Calculated properties

[r2SCAN+rVV10] Rb2CuAmCl6 in C2/m: plasma energy = 0.70 eV, rms Fermi velocity ⟨v_F²⟩^(1/2) = 1.14 ×10⁵ m/s, ρ·λ = 138 ×10⁻¹⁶ Ω m², min. plasma freq. = 0.23 eV, largest principal plasma frequency = 0.86 eV, ρλ product along the best axis = 93.7 ×10⁻¹⁶ Ω m²